Computed values

| Formula | Symmetry | experiment | Method | Computed VBM–CBM gap [eV] |
|---|---|---|---|---|
| UGeN | Cmcm | - | DFT (PBE) | 0.00 |
| α-B₂O₃ | - | band gap = 9.0 eV (α, hexagonal) | r2SCAN0 | 9.90 |
| PbCu2SiS4 | Ama2 | PbCu2SiS4 (α, trigonal): band gap = 1.69 eV | r2SCAN meta-GGA | 1.39 |
| cesium silver bismuth bromide Cs₂AgBiBr₆ | C2 | Cs2AgBiBr6 (elpasolite (double perovskite), Fm-3m): band gap = 2.19 eV (powder, indirect) | HSEsol | 1.56 |
| nickel manganese fluoride NiMnF₆ | R-3 | - | HSE06 hybrid DFT | 3.77 |
| PaOF₃ | Cmcm | - | HSE06 hybrid DFT | 5.21 |
| barium lutetium tungsten oxide Ba₃Lu₂W₂O₁₂ | P-4m2 | - | HSE06 hybrid DFT | 3.96 |
| Mg₂NCl | R-3m | - | r2SCAN meta-GGA | 2.73 |